compound & case & functional & remark & result \\
\hline
Ir(111)-(2×2) with 0.25 ML of O in fcc sites & I atom (bonded to Ti) of intact adsorbed TiI4, coverage 0.98 per nm² & RPBE ΔSCF on r2SCAN+rVV10 geometries & its lab check passed, but had no case like this; at best metastable, as a reacted form is lower; a bond of the surface opens & BE(I 3d5/2) relative to the Fermi edge with single-line experimental calibration 618.50 eV \\
TiO$_{2}$(001) (anatase, hydroxylated, terminal OH at 4.7 nm⁻²) & I atom (in HI2OTi; bonded to Ti; accepting an H bond from O; one of 2 alike) of the adsorbed product of the step O-TiI3* + H2O → O-TiI2(OH)* + HI (earlier: TiI4 binds at O-H and loses I as HI), coverage 0.78 per nm² & PBEsol ΔSCF on r2SCAN+rVV10 geometries & its lab check passed, but had no case like this; the real surface's full reconstruction is left out; the product may have lower forms & BE(I 3d5/2) relative to E$_{vac}$ of the surface prior to adsorption (single-line experimental calibration) 624.60 eV \\
clean α-Al$_{2}$O$_{3}$(0001) slab & I atom (bonded to Ti, and to Al of the surface; I-Ti 3.14 Å, I-surface Al 2.61 Å; one of 2 alike) of intact adsorbed TiI4, coverage 0.73 per nm² & PBEsol ΔSCF on r2SCAN+rVV10 geometries & its lab check passed, but had no case like this; partly dissociated, with a bond stretched by over 18%; at best metastable, as a reacted form is lower & BE(I 3d5/2) relative to E$_{vac}$ of the surface prior to adsorption (single-line experimental calibration) 624.53 eV \\
hydroxylated monoclinic HfO$_{2}$(-111) surface (2.3 terminal OH/nm², 2.3 bridging OH/nm²) & I atom (in I3Si; bonded to Si, and to Hf of the surface) of reacted SiI4 (split into I3Si (on Hf and O) and I (on Hf)), coverage 0.76 per nm² & HSE06 ΔSCF on r2SCAN+rVV10 geometries & its lab check passed, but had no case like this; other products may be lower & BE(I 3d5/2) relative to E$_{vac}$ of the surface prior to adsorption (single-line experimental calibration) 625.71 eV \\
clean, distorted cubic TaN(100) surface & I atom (in I2Si; bonded to Si, and to Ta of the surface; one of 2 alike) of reacted SiI4 (split into I2Si (on Ta) and 2 × I (on Ta)), coverage 0.65 per nm² & PBEsol ΔSCF on r2SCAN+rVV10 geometries & its lab check passed, but had no case like this; the thin slab distorts; the surface is metastable, as it has a lower form; the slab is probably too thin, so it may be 0.4 eV off; other products may be lower & BE(I 3d5/2) relative to the Fermi edge with single-line experimental calibration 619.71 eV \\
clean β-Si$_{3}$N$_{4}$(0001) surface & I atom (bonded to Si, and to Si of the surface; one of 2 alike) of intact adsorbed SiH2I2, coverage 0.67 per nm² & HSE06 ΔSCF on r2SCAN+rVV10 geometries & its lab check passed, but had no case like this; the surface is metastable, as it has a lower form; at best metastable, as a reacted form is lower & BE(I 3d5/2) relative to E$_{vac}$ of the surface prior to adsorption (single-line experimental calibration) 627.05 eV \\
Si(100)-(2×1), with one NH2 and one H on each dimer, and every NH2 on the same side of the row & I atom (bonded to Si; accepting an H bond from N) of intact adsorbed SiH2I2, coverage 0.85 per nm² & HSE06 ΔSCF on r2SCAN+rVV10 geometries & its lab check passed, but had no case like this; at best metastable, as a reacted form is lower & BE(I 3d5/2) relative to E$_{vac}$ of the surface prior to adsorption (single-line experimental calibration) 623.04 eV \\
bare TiN(100) & I atom (bonded to H, and to Ti of the surface) of intact adsorbed HI, coverage 0.86 per nm² & RPBE ΔSCF on r2SCAN+rVV10 geometries & its lab check passed, but had no case like this; at best metastable, as a reacted form is lower & BE(I 3d5/2) relative to the Fermi edge with single-line experimental calibration 621.19 eV \\
pristine p(2×2)-reconstructed Ge(100) with buckled dimers & I atom (bonded to Ge of the surface) of reacted HI (split into I (on Ge) and H (on Ge)), coverage 0.78 per nm² & HSE06 ΔSCF on r2SCAN+rVV10 geometries & its lab check passed, but had no case like this; other products may be lower & BE(I 3d5/2) relative to E$_{vac}$ of the surface prior to adsorption (single-line experimental calibration) 623.94 eV \\